alpha-quartz SiO2 (P3221), Sn on Si's site next to Zr on Si's site, in its lowest form at each charge by r²SCAN (remark: the pair may not be bound; not checked against measurements) → algebraically smallest eigenvalue of P<sub>ij</sub>, the elastic dipole tensor, in the 0 charge state (positive if the crystal expands) 4.6 eV, middle principal value of the elastic dipole tensor P<sub>ij</sub> at q = 0 (positive = expands the crystal) 5.9 eV, largest eigenvalue of the defect force-dipole tensor at charge 0 (positive when the defect expands the lattice) 14.1 eV
cassiterite (SnO<sub>2</sub>), Ca<sub>Sn</sub> defect, in its lowest form at each charge by HSE (remark: the supercell may bias an open shell's anisotropy; not checked against measurements) → lowest principal value of the elastic dipole tensor for q = -1, E<sub>F</sub> = E<sub>VBM</sub> (positive = expansive) 15.3 eV, second-largest principal value of the elastic dipole tensor P<sub>ij</sub> at q = -1 with the Fermi level at the valence band edge (positive sign for expansion) 15.6 eV, largest principal elastic dipole component, q = -1, Fermi level referenced to and set at the VBM (positive sign for lattice dilation) 18.3 eV
rutile GeO<sub>2</sub>, Ca<sub>i</sub> defect, in the lowest form on its migration path by r²SCAN (remark: a rival form or path lies close; not checked against measurements) → lowest principal value of the elastic dipole tensor for q = +2, E<sub>F</sub> = E<sub>VBM</sub> (positive = expansive) 28.1 eV, second-largest principal value of the elastic dipole tensor P<sub>ij</sub> at q = +2 with the Fermi level at the valence band edge (positive sign for expansion) 36.1 eV, largest principal elastic dipole component, q = +2, Fermi level referenced to and set at the VBM (positive sign for lattice dilation) 49.3 eV
HfO2 (Pca21), C on O's site next to Y on Hf's site, in its lowest form at each charge by r²SCAN (remark: not checked against measurements) → lowest principal value of the elastic dipole tensor for q = +1, E<sub>F</sub> = E<sub>VBM</sub> (positive = expansive) 8.5 eV, second-largest principal value of the elastic dipole tensor P<sub>ij</sub> at q = +1 with the Fermi level at the valence band edge (positive sign for expansion) 15.4 eV, largest principal elastic dipole component, q = +1, Fermi level referenced to and set at the VBM (positive sign for lattice dilation) 23.7 eV
Si<sub>2</sub>N<sub>2</sub>O (Cmc2<sub>1</sub>), C<sub>N</sub>–V<sub>O</sub> complex, in its lowest form at each charge by r²SCAN (remark: the supercell may bias an open shell's anisotropy; not checked against measurements) → algebraically smallest eigenvalue of P<sub>ij</sub>, the elastic dipole tensor, in the 0 charge state (positive if the crystal expands) -14.5 eV, middle principal value of the elastic dipole tensor P<sub>ij</sub> at q = 0 (positive = expands the crystal) -1.2 eV, largest eigenvalue of the defect force-dipole tensor at charge 0 (positive when the defect expands the lattice) 3.5 eV
hafnon (HfSiO<sub>4</sub>), Y<sub>Hf</sub>–V<sub>O</sub> complex, in its lowest form at each charge by HSE (remark: not checked against measurements) → lowest principal value of the elastic dipole tensor for q = -1, E<sub>F</sub> = E<sub>VBM</sub> (positive = expansive) 3.1 eV, second-largest principal value of the elastic dipole tensor P<sub>ij</sub> at q = -1 with the Fermi level at the valence band edge (positive sign for expansion) 8.2 eV, largest principal elastic dipole component, q = -1, Fermi level referenced to and set at the VBM (positive sign for lattice dilation) 8.9 eV
α-Al<sub>2</sub>O<sub>3</sub>, Mg<sub>Al</sub>–N<sub>O</sub> complex, in its lowest form at each charge by DD-r²SCAN (remark: the supercell may bias an open shell's anisotropy; not checked against measurements) → algebraically smallest eigenvalue of P<sub>ij</sub>, the elastic dipole tensor, in the 0 charge state (positive if the crystal expands) 8.7 eV, middle principal value of the elastic dipole tensor P<sub>ij</sub> at q = 0 (positive = expands the crystal) 10.9 eV, largest eigenvalue of the defect force-dipole tensor at charge 0 (positive when the defect expands the lattice) 18.0 eV
GaN, Fe<sub>Ga</sub>–O<sub>N</sub> complex, in its lowest form at each charge by DD-r²SCAN (remark: not checked against measurements) → algebraically smallest eigenvalue of P<sub>ij</sub>, the elastic dipole tensor, in the 0 charge state (positive if the crystal expands) 2.3 eV, middle principal value of the elastic dipole tensor P<sub>ij</sub> at q = 0 (positive = expands the crystal) 4.0 eV, largest eigenvalue of the defect force-dipole tensor at charge 0 (positive when the defect expands the lattice) 4.3 eV
HfZrO4 (Pc), Sr on Hf's site next to Ta on Hf's site, an ordered alloy, in its lowest form at each charge by r²SCAN (remark: the spin is unsure; the pair may not be bound; not checked against measurements) → lowest principal value of the elastic dipole tensor for q = -3, E<sub>F</sub> = E<sub>VBM</sub> (positive = expansive) 12.0 eV, second-largest principal value of the elastic dipole tensor P<sub>ij</sub> at q = -3 with the Fermi level at the valence band edge (positive sign for expansion) 19.9 eV, largest principal elastic dipole component, q = -3, Fermi level referenced to and set at the VBM (positive sign for lattice dilation) 32.6 eV
wurtzite BeO, Na<sub>i</sub> defect, in the lowest form on its migration path by r²SCAN (remark: not checked against measurements) → lowest principal value of the elastic dipole tensor for q = +1, E<sub>F</sub> = E<sub>VBM</sub> (positive = expansive) 15.0 eV, second-largest principal value of the elastic dipole tensor P<sub>ij</sub> at q = +1 with the Fermi level at the valence band edge (positive sign for expansion) 15.4 eV, largest principal elastic dipole component, q = +1, Fermi level referenced to and set at the VBM (positive sign for lattice dilation) 29.6 eV
zinc-blende InP (F-43m), Hf on In's site next to a vacancy of In, in the lowest form on its migration path by HSE (remark: the same calculation in r2SCAN missed its lab check) → lowest principal value of the elastic dipole tensor for q = -2, E<sub>F</sub> = E<sub>VBM</sub> (positive = expansive) -8.3 eV, second-largest principal value of the elastic dipole tensor P<sub>ij</sub> at q = -2 with the Fermi level at the valence band edge (positive sign for expansion) -7.4 eV, largest principal elastic dipole component, q = -2, Fermi level referenced to and set at the VBM (positive sign for lattice dilation) -7.1 eV
rhombohedral LaAlO3 (R-3c), vanadium (V, which isn't a vacancy) on Al's site, in its lowest form at each charge by HSE (remark: rough, as the host's stress is far from linear; the supercell may bias an open shell's anisotropy; not checked against measurements) → algebraically smallest eigenvalue of P<sub>ij</sub>, the elastic dipole tensor, in the 0 charge state (positive if the crystal expands) 6.1 eV, middle principal value of the elastic dipole tensor P<sub>ij</sub> at q = 0 (positive = expands the crystal) 7.8 eV, largest eigenvalue of the defect force-dipole tensor at charge 0 (positive when the defect expands the lattice) 9.6 eV